AgInSTe (space group C2, no. 5), C2 configuration | PBE | ΔE relative to the I212121 configuration 2.925 meV per atom
SnSSe (space group Cc) | LDA (remark: doubtful: it includes the strain energy of another functional's geometry) | ΔE relative to the I212121 configuration -0.411 meV per atom